PBEsol gives SnLi2GeSe3S (Cm) (biaxially strained by -1.6% in the (100) plane) a mean atomic volume of 22.6 A^3/atom.